CuV<sub>12</sub>Ge<sub>3</sub> in Pmmm, no. 47 by r2SCAN -> lattice constant a 4.718 Å, lattice constant b 4.734 Å, lattice constant c 9.423 Å
Ta2N in P-31m, Sr substituting for Ta, 1 in 18 by r2SCAN -> lattice constant a 5.339 Å, lattice constant c 4.971 Å, mean distance from the doped site to its 3 nearest neighbours 2.358 Å, change in volume per atom 2.781 %
Rh2CuAl3 in P4/mmm by r2SCAN -> lattice constant a 2.959 Å, lattice constant c 8.994 Å, density 7.386 g/cm³, mean distance to the nearest neighbour 2.571 Å, shortest distance between two atoms 2.567 Å
CuRh<sub>5</sub>Fe<sub>4</sub> in P4/mmm, no. 123 by r2SCAN -> lattice constant a 3.003 Å, lattice constant c 14.73 Å, density 10.02 g/cm³, mean distance to the nearest neighbour 2.559 Å, shortest distance between two atoms 2.523 Å
TiAl2Br8 in C2/c, Si substituting for Al, 1 in 8 by r²SCAN+D3(BJ) -> lattice constant a 18.25 Å, lattice constant b 7.866 Å, lattice constant c 12.48 Å, mean distance from the doped site to its 4 nearest neighbours 2.611 Å, change in volume per atom 1.570 %
fluorite-type nickel disilicide, Ni-site W, 1 in 16 by r2SCAN -> lattice constant a 5.411 Å, mean distance from the doped site to its 8 nearest neighbours 2.445 Å, change in volume per atom 1.765 %
BiBa<sub>4</sub>I<sub>5</sub> in Immm, no. 71 by r2SCAN -> lattice constant a 5.240 Å, lattice constant b 9.455 Å, lattice constant c 20.13 Å
HgGeSe in P3m1 by PBEsol -> lattice constant a 3.822 Å, lattice constant c 5.486 Å, density 8.428 g/cm³, mean distance to the nearest neighbour 2.731 Å, shortest distance between two atoms 2.635 Å
Sc2PAs in P63/mmc by r2SCAN -> lattice constant a 3.809 Å, lattice constant c 12.73 Å
MgCuO2 in Cmme, Li substituting for Cu (Li(Cu)), 1-in-8 replacement by r2SCAN -> lattice constant a 5.989 Å, lattice constant b 8.248 Å, lattice constant c 3.000 Å, mean distance from the doped site to its 4 nearest neighbours 2.086 Å, change in volume per atom -1.173 %
SnInAgTe<sub>4</sub> in I-4, no. 82, Sn-site Nb, 1 in 5 by r2SCAN -> lattice constant a 6.305 Å, lattice constant c 12.39 Å, mean distance from the doped site to its 4 nearest neighbours 2.671 Å, change in volume per atom -0.106 %
Al<sub>5</sub>IrFe<sub>4</sub>, slab cut parallel to the (110) plane, about 8 Å thick by PBEsol -> lattice constant a 4.076 Å, lattice constant b 14.31 Å, mean distance to the nearest neighbour 2.475 Å, height between the outermost atoms 6.563 Å